Crystal; Symmetry; System; lab value; Functional; Remark; Result
Li4Sr3Ge2N6; C2/m; neutral Ge vacancy, 45-atom cell; -; DSH; doubtful: the run may have ended in a false, metastable or unconverged electronic or spin state; "calculated widest gap near the Fermi level 0.904 eV; calculated gap between filled and empty levels 0.000 eV; largest spin moment on one atom 1.035 μB"
rhombohedral Cd6ZnS2Se5; R3m, No. 160; neutral zinc antisite on the cadmium site (ZnCd) (site 1 of 6), calculated in a cell of 42 atoms; -; PBE0; -; "calculated widest gap near the Fermi level 2.255 eV; calculated gap between filled and empty levels 2.255 eV"
Sc3In2Al3N8; P2/m; Si substituting for Al (site 1 of 2), 1 in 6; -; DFT-HSE06; -; "calculated widest gap near the Fermi level 2.615 eV; calculated gap between filled and empty levels 0.000 eV"
alpha-AgGaO2; R-3m; -; band gap = 2.38 eV (α, delafossite); B1WC; -; "calculated widest gap near the Fermi level 1.912 eV; calculated gap between filled and empty levels 1.912 eV"
orthorhombic Cs2ZnSi; Cmcm, No. 63; silver on the zinc site (AgZn), 1 out of 8; -; r2SCAN+SOC; -; "calculated widest gap near the Fermi level 0.781 eV; calculated gap between filled and empty levels 0.000 eV"
orthorhombic InGa6P2As5; Imm2, No. 44; neutral vacant arsenic site (VAs) (site 1 of 5), calculated in a cell of 28 atoms; -; r2SCAN+D3(BJ)-ATM; -; "calculated widest gap near the Fermi level 0.375 eV; calculated gap between filled and empty levels 0.000 eV"
rhombohedral HfGe5N8; R-3m, No. 166; -; -; DFT-HSE06; -; "calculated widest gap near the Fermi level 2.302 eV; calculated gap between filled and empty levels 2.302 eV"
titanite-type CaGe2O5; C2/c, No. 15; iron on the germanium site (FeGe) (6-fold site), 1 out of 8; -; r2SCAN+rVV10; -; "calculated widest gap near the Fermi level 1.305 eV; calculated gap between filled and empty levels 1.305 eV"
monoclinic CuCdAlS3; Cm, No. 8; -; -; DFT (LDA); -; "calculated widest gap near the Fermi level 0.703 eV; calculated gap between filled and empty levels 0.703 eV"
NaBa2Ni3O6; Fmmm; -; -; DFT-HSE06; doubtful; calculated widest gap near the Fermi level 1.748 eV
cobaltite (CoAsS); -; -; band gap = 0.75 eV (cobaltite, 298 K); DFT-HSE06; -; "calculated widest gap near the Fermi level 1.737 eV; calculated gap between filled and empty levels 1.737 eV"
cubic K2LiCrF6; Fm-3m, No. 225; sodium on the potassium site (NaK), 1 out of 8; -; DFT-r2SCAN; -; "calculated widest gap near the Fermi level 3.448 eV; calculated gap between filled and empty levels 3.448 eV"